Simulation summary

LAK run on MgZr2Rh (P4mm), +1.5% uniaxial strain along [110], other dimensions held finished: mean density of states in a window of roughly ±0.2 eV centred on EF = 0.447 states/eV per atom, mean Fermi speed = 4.255 10⁵ m/s
HISS run on Ta₅Fe (Cmmm) finished: mean density of states in a window of roughly ±0.2 eV centred on EF = 0.594 states/eV per atom
r2SCAN+SOC run on ZrCdGa₂ (P4/mmm), under 1.5 GPa finished: mean density of states in a window of roughly ±0.2 eV centred on EF = 0.276 states/eV per atom, mean Fermi speed = 7.955 10⁵ m/s
r2SCAN+rVV10 run on Mo2Si (I4/mcm), +3.6% shear strain between [100] and [001] finished: mean density of states in a window of roughly ±0.2 eV centred on EF = 0.731 states/eV per atom
HSE06 run on AuSnSb (F-43m) (remark: doubtful) finished: mean density of states in a window of roughly ±0.2 eV centred on EF = 0.257 states/eV per atom
HSE12 run on MgYAu₂Zn₂ (P3̄m1) finished: mean density of states in a window of roughly ±0.2 eV centred on EF = 0.358 states/eV per atom
r²SCAN run on La₂Rh₂AlSi (P4mm) finished: mean density of states in a window of roughly ±0.2 eV centred on EF = 0.449 states/eV per atom
HSE06 run on MnFeB₂ (Amm2) finished: mean density of states in a window of roughly ±0.2 eV centred on EF = 0.202 states/eV per atom, DOS spin polarization near EF = -5.79 %, highest spin moment of any atom = 3.082 μ_B